Computed values

AgCu (R-3m), Cd substituting for Ag (site 3 of 3), 20% Cd
functional: DFT (LDA)
DOS within ~0.4 eV of EF: 0.285 states/eV per atom

Sc2Pt4AlSi (Amm2, no. 38), Zn_Pt (next to 2 Al, 4 Pt, 4 Sc and 1 Si), 1 in every 24 substituted
functional: DFT-HSE06
substitution energy E_sub: 1.5 eV

CsTaSBr4 (C2, no. 5)
functional: DFT-HSE06
remark: doubtful: it includes the strain energy of another functional's geometry
formation energy from the elements: -1.3 eV atom⁻¹

HfTiGe (P31m, no. 157), Mo_Hf, 1 in every 9 substituted
functional: r2SCAN+SOC
remark: doubtful: it includes the strain energy of another functional's geometry
substitution energy E_sub: 1.2 eV

NiCu5(11-20) surface (P-3m1, no. 164), thickness t = 7.5 Å
functional: HSE12s
remark: doubtful: it includes the strain energy of another functional's geometry
surface energy σ: 1.3 J/m²

MgY2Sc (P4/mmm, no. 123)
functional: optPBE-vdW
cell volume per atom: 28 A^3/atom

iridium diphosphide (IrP2) (P2_1/c, no. 14)
functional: DFT-PBEsol
formation energy from the elements: -0.8 eV atom⁻¹

CaAg2TeSe4 (Imma), neutral Ag vacancy (site 2 of 2), 32-atom cell
functional: r2SCAN+D3(BJ)-ATM
DOS within ~0.4 eV of EF: 0.479 states/eV per atom

wurtzite boron phosphide, Cr_B, 1 in every 36 substituted
functional: DFT-HSE06
remark: doubtful: it includes the strain energy of another functional's geometry
substitution energy E_sub: 4.2 eV

TiV2(110) surface (I4/mmm, no. 139), thickness t = 8.6 Å
functional: DFT-r2SCAN
surface energy σ: 2.3 J/m²

InAl5P4Sb2 (P3m1, no. 156), In_P^{0} (site 4 of 4), calculated in a cell of 48 atoms
functional: DFT-HSE06
DOS within ~0.4 eV of EF: 0.128 states/eV per atom

tungsten dioxide (WO2) (Fm-3m, no. 225), Sc_W, 1 in every 8 substituted
functional: DFT-HSE06
substitution energy E_sub: -8.5 eV

Mg2YIn3 (Cmmm), (100) surface, 9.0 Å film
functional: DFT-r2SCAN
work function: 3.9 eV

CrB-type scandium monosilicide
functional: DFT-PBEsol
DOS within ~0.4 eV of EF: 0.524 states/eV per atom

Tl2CdGeS4 (I-42m, no. 121)
functional: DFT-r2SCAN
cell volume per atom: 25 A^3/atom

Mo5Ag2 (I4/mmm), In substituting for Ag, 1 in 10
functional: DFT (LDA)
remark: doubtful: it includes the strain energy of another functional's geometry
substitution energy E_sub: -0.7 eV

cation-ordered rock-salt lithium orthoniobate
functional: RS-DDH
computed largest energy gap near the Fermi level: 6.582 eV
computed E_LUMO − E_HOMO: 6.582 eV

AuAgCuIn (P3m1, no. 156), V_Ag^{0}, calculated in a cell of 36 atoms
functional: DFT-r2SCAN
avg. 1NN radial relaxation around the defect (+ outward, − inward): 0.000 Å

Y3Sb2Se (P-3m1), (11-20) surface, 4.2 Å film
functional: r2SCAN+D3(BJ)-ATM
remark: doubtful: it includes the strain energy of another functional's geometry
surface energy σ: 1.0 J/m²

ordered Cd0.2Hg0.8S0.4Te0.6 (Cm, no. 8)
functional: DFT-HSE06
computed Eg: 0.0 eV

Ni4In3Bi3 (Pm, no. 6), Mn_Ni (site 3 of 4), 25% Mn doping
functional: DFT-PBEsol
average nearest-neighbor distance at the 7-coordinate dopant site: 2.704 Å
per-atom volume change ΔV/V0: 2.401 %

SrSbS2I(110) surface (P2_1/m, no. 11), thickness t = 8.4 Å
functional: HISS
remark: doubtful: it includes the strain energy of another functional's geometry
surface energy σ: 0.1 J/m²

SrCaMgP2 (Cmc21), (110) surface, 8.2 Å film
functional: DFT-HSE06
VBM depth below vacuum: 3.4 eV

MgMo4Ir5(110) surface (P4/mmm, no. 123), thickness t = 7.8 Å
functional: r2SCAN+rVV10
remark: doubtful
DOS within ~0.2 eV of EF: 0.838 states/eV per atom